Calculated properties

Crystal  Space group  Case  Method  Remark  Result
PbMg2H6  P4/mmm  -  PET-OMAD-S (machine-learned potential)  -  elastic stiffness constant C44 13.44 GPa; Voigt-Reuss-Hill Poisson ratio ν_VRH 0.335; longitudinal sound speed in the polycrystalline material 4.119 km/s; transverse acoustic velocity vT in polycrystalline form 2.051 km/s; ΘD (elastic) 295.5 K
Sc3SiN  P4/mbm  -  MS-B86bl  -  volume per atom 17 Å³ per atom
TaSi4C4Sn  P3m1  -  PBEsol  -  lowest ω_opt(Γ) (< 0 if imaginary) 29.13 cm^-1
InAl2P3  I-4m2  under biaxial strain of +1% in the (001) plane  GFN1-xTB (tight binding)  -  E_strain 1.237 meV atom⁻¹; avg. in-plane stress (+ = tension) 0.848 GPa
Li2PbSe2  P-3m1  -  PBEsol  -  static dielectric constant 26
Y3PdLiAg  I4/mmm  -  BEEF-vdW  -  DOS within ~0.4 eV of EF 0.887 states/eV per atom; energy of mixing ΔE_mix (reference states: Y3PdAg2 and Y3PdLi2, both in space group P4/mmm) -11.46 meV atom⁻¹
Cs2ZrCl4Br2  C2/m  -  vdW-DF2  -  bulk modulus 16 GPa
Ta4FeCo  I422  -  EAM (force field)  -  volume per atom 16 Å³ per atom
CdZn2Se2S  Cc  -  Stillinger-Weber (force field)  -  transverse acoustic velocity vT in polycrystalline form 2.570 km/s; ΘD (elastic) 298.3 K
Cu2SnSTe2  Cmc21  -  LDA  doubtful: it includes the strain energy of another functional's geometry  formation energy -0.1 eV/atom
VIrMn  P63/mmc  -  HSE06  -  lowest ω_opt(Γ) (< 0 if imaginary) -418.5 cm^-1
Mo4SnGeC2  P-6m2  -  r2SCAN+SOC  -  calculated E_gap 0.0 eV
InGa3P3As  Amm2  -1% uniaxial strain along [001]  LDA  -  calculated E_gap 0.8 eV
InGaPSb  P2221  -  PBEsol  -  formation energy -0.1 eV/atom
NbNiCuAl  F-43m  -  MACE-MPA-0 (machine-learned potential)  -  lowest ω_opt(Γ) (< 0 if imaginary) 128.2 cm^-1
Sc3In3GaN7  R3m  under biaxial strain of +0.5% in the (0001) plane  PBEsol  -  volume per atom 12 Å³ per atom
AuPS2  Cm  uniaxial [001] strain of +1.6%  DD-RSH-CAM+SOC  -  calculated E_gap 0.9 eV
Ca3Bi2  P-3m1  -  PBEsol  -  volume per atom 34 Å³ per atom
Zn2SSe  P-4m2  under biaxial strain of +2.4% in the (001) plane  PBEsol  without LO-TO splitting  highest phonon wavenumber at q = 0 (without LO–TO splitting) 301 cm^-1
ScTaO4  P21/c  -  PBEsol  doubtful: two programs disagree under PBEsol  direction-averaged lattice contribution to the thermal conductivity at room temperature 8.923 W/(m K); κl,avg (300 K, no isotope scattering) 8.926 W/(m K)
W3Ge5As  C2  -  LDA  -  formation energy 0.1 eV/atom
Mg6HfO8  Fm-3m  -  MACE-MPA-0 (machine-learned potential)  -  isotropic shear modulus μ (Hill approximation) 84.64 GPa; Young's modulus (Voigt–Reuss–Hill average) 207.1 GPa; elastic stiffness constant C11 202.6 GPa; elastic stiffness constant C12 86.01 GPa; elastic stiffness constant C44 108.7 GPa; Voigt-Reuss-Hill Poisson ratio ν_VRH 0.224
RhPt2Mg3  P4/mmm  -  RPA@r2SCAN  -  formation energy -0.7 eV/atom
MgIn2S4  P-42m  -  PBEsol+D3(BJ)  doubtful  mh* (harmonic average over directions) 0.517 mₑ